DFT results

With DFT-r2SCAN, we obtain for BaTi₄O₉ in Pmmn, no. 59 a heat capacity per unit mass at 300 K of 0.568 J/(g K).
With r2SCAN+U and HSE06, we obtain for MnIn₂HfO₆ in R3, no. 146 a strongest infrared line wavenumber of 412 cm-1, an IR intensity of the most intense mode of 1923 km/mol, a total infrared absorption intensity of 7931 km/mol and a highest polar longitudinal optical phonon frequency of 672 cm-1.